r²SCAN run on Ti2Ag3Al3 in No. 47 finished: mean atomic volume = 16.4 A^3/atom
EAM (force field) run on WPt6Ni in No. 123 finished: mean atomic volume = 14.8 A^3/atom
GGA-PBEsol run on FeIr4Rh3 in No. 12 finished: DOS within ~0.2 eV of EF = 1.166 states/eV per atom, electron spin polarization in an energy window around EF = 5.28 %, G_VRH = 169.8 GPa, VRH-averaged elastic modulus E = 432.4 GPa, largest on-site spin moment = 2.627 μB, Poisson's ratio νH in the Hill approximation = 0.273
r²SCAN run on orthorhombic LaGaO3 in Pnma, S substituting for O (site 2 of 2), 1 in 24 finished: length of lattice vector a = 5.583 angstrom, unit-cell parameter b = 7.817 angstrom, unit-cell parameter c = 5.596 angstrom, average nearest-neighbor distance at the 2-coordinate dopant site = 2.221 angstrom, per-atom volume change ΔV/V0 = 3.251 %